DFT results

Within DFT (r2SCAN), Hg$_{5}$S$_{3}$Se$_{2}$ (#8) is found to have a volume of 27.5 Å³ per atom.